Simulation summary

Experiment gives undoped ZrS3 (ZrSe3 type, P21/m) an optical gap of 2.2 eV (optical absorption). According to HSE06+D3(BJ), silver incorporated on the zirconium sublattice in zirconium trisulfide (ZrS₃) (P2₁/m) (25% Ag doping) (remark: doubtful) has a calculated max. energy gap near EF of 1.218 eV, a cell spin magnetic moment of 0.341 μ_B and a maximum atom-resolved spin moment of 0.070 μ_B. At the vdW-DF2 level, BaCu₂O₂ (I4₁/amd) shows a calculated max. energy gap near EF of 1.590 eV and a calculated ε(lowest unoccupied) − ε(highest occupied) of 1.590 eV. According to HSE, neutral interstitial sulfur in Cd₂ZnS₃ (Pmn2₁) (supercell size: 24 atoms) has a calculated max. energy gap near EF of 1.706 eV and a calculated ε(lowest unoccupied) − ε(highest occupied) of 1.706 eV. As measured, undoped Cu2ZnSiTe4 (stannite, I-42m) has a band gap of 1.47 eV (300 K, direct). At the HSE level, Se substituting for Zn in stannite Cu2ZnSiTe4 (I-42m) (1 in 4) shows a calculated max. energy gap near EF of 0.566 eV and a calculated ε(lowest unoccupied) − ε(highest occupied) of 0.566 eV. At the HISS level, a neutral S-on-Te antisite in a sheet of Bi2STeI2 (36-atom cell) shows a calculated max. energy gap near EF of 2.218 eV and a calculated ε(lowest unoccupied) − ε(highest occupied) of 2.218 eV. According to HSE, RuTlF₆ (R3̄) has a calculated max. energy gap near EF of 2.688 eV, a calculated ε(lowest unoccupied) − ε(highest occupied) of 2.688 eV and a maximum atom-resolved spin moment of 1.903 μ_B. At the r²SCAN level, F substituting for O (next to 1 Ni and 3 Sc) in CaSc4NiO8 (R3m) (1 in 16) shows a calculated max. energy gap near EF of 0.737 eV and a calculated ε(lowest unoccupied) − ε(highest occupied) of 0.737 eV. According to HSE, a neutral indium vacancy defect (site 2 of 2) in ScInO₃ (R3) (supercell size: 40 atoms) has a calculated max. energy gap near EF of 2.330 eV, a calculated ε(lowest unoccupied) − ε(highest occupied) of 2.068 eV, a cell spin magnetic moment of 3 μ_B and a maximum atom-resolved spin moment of 0.831 μ_B. According to vdW-DF2, chlorine incorporated on the selenium sublattice (site 2 of 2) in Cd₃S₂Se (R3) (1 out of 4) has a calculated max. energy gap near EF of 0.259 eV and a calculated ε(lowest unoccupied) − ε(highest occupied) of 0.000 eV. According to DD-r2SCANH+SOC, phosphorus incorporated on the nitrogen sublattice (site 1 of 6) in YSc₃In₂N₆ (P3m1) (1 out of 24) has a calculated max. energy gap near EF of 1.338 eV and a calculated ε(lowest unoccupied) − ε(highest occupied) of 1.338 eV. According to MN12-SX, tellurium incorporated on the selenium sublattice (site 1 of 2) in Ba₄SSe₃ (Pmmm) (16.7% Te doping) has a calculated max. energy gap near EF of 2.529 eV and a calculated ε(lowest unoccupied) − ε(highest occupied) of 2.529 eV. At the mTASK level, neutral aluminum on the gallium site (site 2 of 4) in In₃Ga₄AlN₈ (Pm) (supercell size: 32 atoms) shows a calculated max. energy gap near EF of 1.702 eV and a calculated ε(lowest unoccupied) − ε(highest occupied) of 1.702 eV. At the GW (G0W0 from r2SCAN) level, As substituting for Sb in Sb2Se2Te (R-3m) (1 in 14) shows a calculated max. energy gap near EF of 0.802 eV and a calculated ε(lowest unoccupied) − ε(highest occupied) of 0.802 eV. According to HSE, a neutral magnesium vacancy defect in MgSc₂HfN₄ (P2/m) (supercell size: 32 atoms) has a calculated max. energy gap near EF of 0.661 eV and a calculated ε(lowest unoccupied) − ε(highest occupied) of 0.000 eV. According to HSE, Ge substituting for Bi (site 1 of 2) in Sr2Bi2O5 (Pnma) (1 in 8) has a calculated max. energy gap near EF of 1.347 eV, a calculated ε(lowest unoccupied) − ε(highest occupied) of 1.347 eV, a cell spin magnetic moment of 1 μ_B and a maximum atom-resolved spin moment of 0.121 μ_B. According to HSE, cadmium orthostannate (Cd₂SnO₄) (Pbam) has a calculated max. energy gap near EF of 2.054 eV and a calculated ε(lowest unoccupied) − ε(highest occupied) of 2.054 eV.